formula & space group & case & method & remark & Fermi contact hyperfine parameter a of ¹¹⁵In [MHz] & ¹¹⁵In dipolar hyperfine coupling T (A∥ = A_iso + 2T) [MHz] \\
\hline
bixbyite In2O3 & #206 & tin–carbon complex (Sn(In)–C(O)), charge 0, spin 1/2, on the In site with 6 O at a mean 2.18 Å, about C1 symmetry, nucleus: In with 5 O at 2.14 to 2.43 Å and 1 C at 2.18 Å, 2.18 Å from the atom with the most spin & PBEsol on HSE06 geometries & the isotropic part lacks core polarization & -214 & 3.46 \\